{"formula": "monoclinic HfO2", "sg": "P21/c", "case": "interstitial Fe, charge -1, spin 1/2, about C1 symmetry, nucleus: Hf with 7 O at 2.08 to 2.28 Å and 1 Fe at 2.74 Å, 2.74 Å from the atom with the most spin", "xc": "DFT-HSE06", "remark": "hardly checked against measurements for such a metal; the orbital term is left out, and may be large; the isotropic part lacks core polarization", "¹⁷⁷Hf A-tensor eigenvalue of smallest magnitude [MHz]": -5.90, "¹⁷⁷Hf principal hyperfine coupling constant (middle by magnitude) [MHz]": -8.92, "principal component of A(¹⁷⁷Hf) with the largest absolute value [MHz]": -17.3}
{"formula": "carbon incorporated at one Si lattice site 6.1 Å beneath the CoSi2(111) surface (Si-terminated)", "xc": "rev-vdW-DF2", "remark": "a whole plane shifted sideways, so it may depend on the slab's size", "C z-coordinate relative to the top atoms of the clean slab (positive towards vacuum) [Å]": -6.30, "off-site displacement of C [Å]": 0.48, "d_min(C–Co) [Å]": 1.98, "d_min(C–Si) [Å]": 2.22, "C Bader charge [e]": -0.96, "maximum host-atom displacement [Å]": 0.71}
{"formula": "the gas-phase reaction Si(CH3)2(N(CH3)2)2 + SiF(OH)(OSiH3)2 → Si(CH3)2(N(CH3)2)(OSiF(OSiH3)2) + HN(CH3)2", "case": "second reactant: a molecular model of a silanol beside a fluoride; surface modeled: silica", "xc": "PBE0-D3(BJ)//ωB97X-D3(BJ)", "remark": "not checked against measurements; part of the path wasn't followed, so the barrier may be higher", "activation enthalpy at 298 K relative to the separated reactants on the singlet surface [kJ/mol]": 17.7}
{"formula": "AlNi", "sg": "Pm-3m", "case": "gold diffusion by exchange with a vacancy, on Al's site, paired with a vacancy of Al", "xc": "PBEsol on r2SCAN geometries", "remark": "not checked against measurements", "binding energy of the solute–vacancy pair (positive values mean binding) [eV]": 0.31}
{"formula": "Ge(100)-(2×1), with one H on each dimer atom", "case": "reaction Ge-H* + SiMe3(NMe2) → Ge-NMe2* + SiHMe3 (SiMe3(NMe2) = (dimethylamino)trimethylsilane), 1.28 nm² cell, gas at 10 Pa", "xc": "transition-state theory on ωB97M-V//r2SCAN+rVV10", "remark": "r2SCAN+rVV10 missed its lab check on sticking probabilities; with estimated vibrations", "decadic logarithm of the rate coefficient in s⁻¹ for reaction out of the adsorbed state at 250 °C": -6.2}
{"formula": "BuOH adsorbed on Si0.5Ge0.5(100)-(2×1), with one H on each dimer atom", "case": "coverage 0.82 per nm², intact", "xc": "r2SCAN+rVV10", "remark": "one random arrangement of the alloy", "deformation energy of the surface [eV]": 0.01, "adsorbate contribution to the deformation energy [eV]": 0.01, "interaction energy between the distorted adsorbate and distorted surface [eV]": -0.45, "non-local van der Waals contribution to the adsorption energy [eV]": -0.28}
{"formula": "N2H4* → 2 NH2* on acac-precovered Ru(0001) (2.5 acac/nm²)", "case": "1.59 nm² cell, acac: acetylacetonate", "xc": "optB88-vdW//rev-vdW-DF2", "remark": "the same calculation in rev-vdW-DF2 missed its lab check on clean surfaces' barriers", "barrier height from the adsorbed reactant to the transition state [eV]": 0.63, "activation barrier for the back reaction starting from separately adsorbed products [eV]": 1.67}
{"formula": "otherwise Cl-covered Si(001)-2×1", "case": "band of the Se-H stretch of SeH bonded to Si (one mode per cell) at the reacting site after the step H2Se(g) → SeH* + H* (at the two atoms of one dimer (bare Si and bare Si)), 2.4 nm² cell", "xc": "r2SCAN+rVV10", "remark": "the product may have lower forms", "mean internuclear distance r of the bonds taking part in the stretch [Å]": 1.473, "k∥ (Cartesian, interatomic, along the bond) [eV/Å²]": 20.6}
{"formula": "zinc-blende AlAs", "sg": "F-43m", "case": "interstitial Ru", "xc": "DFT-HSE06", "remark": "a lower state may be missing; this method missed its lab check on levels", "emission FWHM at 300 K for electron capture in charge state +1 [eV]": 0.28}
{"formula": "3C-SiC", "sg": "F-43m", "case": "silicon-site vanadium", "xc": "r2SCAN with HSE06 band edges + a polaron self-interaction correction", "remark": "such peaks were too low in GaN; this method missed its lab check on levels", "luminescence band maximum for radiative capture of a hole by the defect with charge 0 [eV]": 1.13}
{"formula": "amorphous InGaZnO4 generated with a cooling rate of 270 K/ps", "case": "In atom (neighbours O at 2.07, 2.12, 2.16 and 2.28 Å; H at 1.92 Å; nearest metal Ga at 3.11 Å; 1.92 Å from the defect) at an O vacancy holding one H (charge +1; as H on metal; the missing O was bonded to 2 In and 2 Zn; nearest metals In at 1.9 Å, In at 2.4 Å, Zn at 2.8 Å, Zn at 2.8 Å and Zn at 3.0 Å)", "xc": "HSE06 on r2SCAN geometries", "remark": "such values missed their lab check, which had only other elements; a learned potential made the glass", "indium-115 quadrupolar coupling C_Q [MHz]": 255, "EFG asymmetry parameter η": 0.39}
{"formula": "polar orthorhombic HfO2 (space group 29) with cation-site Ni at 9.38% and compensating O vacancies on 4.69% of the O sublattice", "case": "stress-free, one quasi-random Hf29Ni3O61 cell", "xc": "DFT-PBEsol", "remark": "not checked against measurements", "a-axis lattice parameter [Å]": 5.195, "b-axis lattice constant [Å]": 5.009, "cell parameter c [Å]": 5.042}
{"formula": "gas-phase reaction InCl(OH)2 → InCl(OH) + OH", "xc": "PBE0-D3(BJ)", "In-O internuclear distance to the outgoing ligand in the undissociated reactant [Å]": 1.962, "total Wiberg-Mayer bond order to the dissociating ligand": 0.83, "relaxed stretching force constant of the bond being broken [N/m]": 325, "q_Bader(LG), reactant (LG = leaving group) [e]": -0.59, "electronic dissociation energy with fragments kept at their geometries in the reactant [kJ/mol]": 346}
{"formula": "amorphous Si3N4 with surface concentrations [F] = 4.3 nm⁻² and [NH] = 4.3 nm⁻²", "case": "etch step (*N)2SiF2 + CHF3(g) → (*N)SiF3 + *N(CHF2) (CHF3 breaking the Si-N back bond; once the site has reacted with 1 HF), at the Si that starts bonded to F at 1.58, F at 1.58, N at 1.72 and N at 1.74 Å, whose 1.72 Å bond breaks, 1.16 nm² cell", "xc": "transition-state theory on rev-vdW-DF2//r2SCAN+rVV10", "remark": "r2SCAN+rVV10 missed its lab check on barriers; its edge-sharing tetrahedra may be unusually reactive; one patch of a glass that a learned potential made; one site of one small amorphous model; the surface is metastable, as it has a lower form", "log10 reaction rate (s⁻¹ per free site, from gas, 1 Torr, 25 °C)": -40.4, "log10 reaction rate (s⁻¹ per free site, from gas, 1 Torr, 250 °C)": -22.2, "log10 reaction rate (s⁻¹ per free site, from gas, 1 Torr, 600 °C)": -12.3, "log base 10 of the per-second reaction rate constant of the adsorbed species at 25 °C": -35.9, "log base 10 of the per-second reaction rate constant of the adsorbed species at 250 °C": -15.5, "log base 10 of the per-second reaction rate constant of the adsorbed species at 600 °C": -4.6}
{"formula": "the gas-phase dissociative ionization e⁻ + SiH2(OtBu) → SiH(OtBu) + H⁺ + 2 e⁻", "xc": "r2SCAN-D4//ωB97X-D3(BJ)", "remark": "not checked against measurements", "reaction threshold energy from thermochemistry at 0 K [eV]": 16.17}
{"formula": "Ir", "case": "point defect Nb_Ir", "xc": "RPBE", "remark": "the same calculation in PBEsol missed its lab check", "relaxation volume [Å3]": 2.8, "rate of change of formation energy with (111) in-plane biaxial tensile strain [meV/%]": -86, "dE_f/dε (uniaxial stress ∥ [100], tensile ε > 0) [meV/%]": -25}
{"formula": "hydrogen transfer from adsorbed SiH2N(C(CH3)(NCH3))(CH3) to the Cu(111) surface leaving adsorbed SiHN(C(CH3)(NCH3))(CH3)", "xc": "rev-vdW-DF2", "remark": "this method missed its lab check", "barrier height from the adsorbed reactant to the transition state [eV]": 0.55}
{"formula": "hexagonal La2O3", "sg": "P-3m1", "case": "point defect Mn_La, net spin 4 μB at charge 0 and 5 μB at charge -1", "xc": "DFT-HSE06", "remark": "a lower electronic state was found; the carrier changes its orbital on the way; one vibration describes it poorly; the host also self-traps holes; from an extrapolated curve; such barriers missed their lab check, and real ones can be far lower", "classical hole-capture energy barrier from the crossing of the configuration-coordinate curves, initial charge -1 [eV]": 0.05}
{"formula": "the gas-phase ligand exchange NbF5 + SiH3N(CH3)2 → Nb(N(CH3)2)F4 + SiH3F", "xc": "ωB97X-D3(BJ)", "r_Nb–N (new bond in product 1) [Å]": 1.90, "Mayer bond index for the Nb-N bond formed in the first product": 1.15, "q_Hirshfeld(Nb) in product 1 [e]": 1.03, "Si-F distance (new bond, second product) [Å]": 1.61, "MBO(Si–F) for the new bond in the second product": 1.06, "Hirshfeld (stockholder) charge on the second product's Si atom [e]": 0.43}
{"formula": "Nb", "sg": "Im-3m", "case": "(6 5 -1) surface, unreconstructed, vicinal to (110)", "xc": "DFT-PBEsol", "remark": "not checked against measurements", "work function Φ [eV]": 4.37}
{"formula": "gas-phase reaction [ZrMe4]2 → 2 ZrMe4", "xc": "a collision-limit estimate on r2SCAN-D4//PBE0-D3(BJ)", "remark": "not checked against measurements; at the collision or kT/h limit", "upper-limit estimate of log10(k∞ / s⁻¹) at T = 200 °C": 13.0}
{"formula": "alpha-GeTe", "sg": "R3m", "case": "point defect Cr_Ge, with the pure elements as reservoirs", "xc": "r2SCAN+rVV10 with HSE06 band edges", "remark": "not checked against measurements", "formation energy with the Fermi level at midgap [eV]": -0.15, "ground-state defect charge for EF − EV = Eg/2 [e]": 0.00}
{"formula": "TiC", "sg": "Fm-3m", "case": "Cu on C's site, rich limits set by the pure elements or spontaneous vacancies, ignoring other compounds", "xc": "RPBE on r2SCAN geometries", "remark": "not checked against measurements", "solution energy of Cu under Ti-rich conditions, relative to bulk Cu [eV]": 2.65, "solution energy of Cu under C-rich conditions, relative to bulk Cu [eV]": 3.15}
{"formula": "two-atom system of uncharged P and Pt in free space", "case": "lowest electronic state found, relative to the separate atoms", "xc": "scalar-relativistic MP2", "remark": "not checked against measurements; lacks spin-orbit coupling, which matters here", "E_int at R = 1.6 Å [eV]": 1.089, "E_int at R = 1.8 Å [eV]": -3.465, "E_int at R = 2 Å [eV]": -4.420}